Computed values

- rubidium molybdenum oxide (Rb2MoO4) in No. 114: hybrid DFT (HSE06) calculated min. direct gap 6.16 eV
- LiBe2(BO3)F2 in No. 5: hybrid DFT (HSE06) calculated min. direct gap 7.47 eV